Pt2GeSi (Pm) (at 4 GPa) was studied in PBE, where its electronic DOS in a window of about ±0.4 eV centered on the Fermi energy equals 0.251 states/eV per atom. NbO8Ti2V (Cmm2, no. 35) was studied in PBE (remark: doubtful: the average over energy may be far from the value at the Fermi level itself, and can even change the other way), where its electronic DOS in a window of about ±0.4 eV centered on the Fermi energy equals 0.383 states/eV per atom and its spin polarization around the Fermi energy equals 79.23 %. Within PBEsol, HfN6W5 (P-6m2, no. 187) is found to have an electronic DOS in a window of about ±0.4 eV centered on the Fermi energy of 0.493 states/eV per atom, a shear modulus (VRH average) of 139.1 GPa, a Young's modulus E in the Hill approximation of 370.5 GPa, an elastic constant C11 of 607.7 GPa, an elastic constant C12 of 250.0 GPa and an elastic constant C13 of 259.4 GPa. Within PBE, C3Nb4Si (P63/mmc, no. 194) is found to have an electronic DOS in a window of about ±0.4 eV centered on the Fermi energy of 0.407 states/eV per atom. Sb10Te3 (R-3m, no. 166) was studied in vdW-DF-C09, where its electronic DOS in a window of about ±0.4 eV centered on the Fermi energy equals 0.192 states/eV per atom. CaSn2O3 (P4/nmm) (on the lattice of PbSn2O3) was studied in LDA, where its electronic DOS in a window of about ±0.4 eV centered on the Fermi energy equals 0.168 states/eV per atom. TiNb3Co8 (P-4m2) was studied in PBE, where its electronic DOS in a window of about ±0.4 eV centered on the Fermi energy equals 1.546 states/eV per atom, its spin polarization around the Fermi energy equals -11.09 % and its highest spin moment of any atom equals 0.456 μB. Ag2AlLi (P4/mmm, no. 123) (P4/mmm site ordering, fraction of unlike pairs = 33%) was studied in PBEsol+D3(BJ) (remark: doubtful), where its electronic DOS in a window of about ±0.4 eV centered on the Fermi energy equals 0.286 states/eV per atom.